Within r²SCAN+rVV10, Si(111), H-capped at every top Si atom, with Br in place of 0.9 H per nm² (1.15 nm² cell) is found to have a Q$_{Bader}$ (mean, before modification) of surface Si that ends up bonded to 1 added Br of 0.67 e, a mean QTAIM (Bader) atomic charge of surface Si in the modified surface, 1 added Br attached of 0.45 e, a starting mean length of the surviving Si–Si back bonds at surface Si to which 1 added Br will be bonded of 2.346 Å and a mean bond distance from surface Si carrying 1 added Br to its back-bonded Si neighbours, intact bonds, after modification of 2.344 Å.